Simulation summary

## Pd4 cluster adsorbed on clean RuAl(110), lowest-energy isomer identified, without surface reaction
RPBE results
remark: the same calculation in r2SCAN+rVV10 missed its lab check; this method wrongly makes the bulk metal magnetic
energy per atom relative to the bulk metal: -0.22 eV